Simulation summary

HfSiO₄ covered by AuPt
functional: r2SCAN with HSE06 band edges
remark: a learned potential made the glass; doubtful
p-type SBH: 3.44 eV

MoB(001) (I4₁/amd) on a BiF₃(010) (Pnma) substrate
functional: r2SCAN+rVV10 with HSE06 band edges
remark: this method failed a lab check: a barrier's change between two metals on one substrate
p-type SBH: 4.27 eV

monolayer BiOCl on TaSe2
functional: r2SCAN+rVV10 with HSE06 band edges
remark: this method failed a lab check: a barrier's change between two contacts, against spectra
p-type SBH: 2.63 eV

4H-SiC/Si₀.₇Al₀.₃O₁.₁₃N₀.₄₈ interface
functional: r2SCAN with hybrid band edges
remark: a learned potential made the glass
valence band offset ΔE_v (positive if lower in Si₀.₇Al₀.₃O₁.₁₃N₀.₄₈): 1.35 eV

amorphous Be2Ta2O7 on GaN
functional: r2SCAN with hybrid band edges
remark: a learned potential made the glass
valence band offset ΔE_v (positive if lower in Be₂Ta₂O₇): 1.48 eV

HfO₂ covered by Mg₃Ca
functional: r2SCAN with HSE06 band edges
remark: a learned potential made the glass; doubtful
p-type SBH: 4.60 eV

ZrO₂ covered by Y₃Pt
functional: r2SCAN with HSE06 band edges
remark: a learned potential made the glass; doubtful
p-type SBH: 4.38 eV

amorphous Ta2O5 on GaN
functional: r2SCAN with hybrid band edges
remark: a learned potential made the glass
valence band offset ΔE_v (positive if lower in Ta₂O₅): 1.17 eV

HfO₂ covered by Mg₃Ir
functional: r2SCAN with HSE06 band edges
remark: a learned potential made the glass; doubtful
p-type SBH: 4.56 eV

Al₂O₃ covered by AuPt
functional: r2SCAN with HSE06 band edges
remark: a learned potential made the glass; doubtful
p-type SBH: 3.21 eV

amorphous Si0.8Sc0.2O1.63N0.18 on 4H-SiC
functional: r2SCAN with hybrid band edges
remark: a learned potential made the glass
valence band offset ΔE_v (positive if lower in Si₀.₈Sc₀.₂O₁.₆₃N₀.₁₈): 1.79 eV

HfSiO₄ covered by BiPt
functional: r2SCAN with HSE06 band edges
remark: a learned potential made the glass; doubtful
p-type SBH: 4.47 eV